First-principles data

diamond cubic Si [Fd-3m], B on Si's site next to Sn on Si's site, charge -1, C3v symmetry, local vibrational mode: the 2nd highest of 2
functional: r2SCAN meta-GGA
harmonic wavenumber: 564 cm-1
harmonic wavenumber (64-site cell, one k-point): 545 cm-1
harmonic wavenumber (¹⁰B in place of ¹¹B at the defect's B): 587 cm-1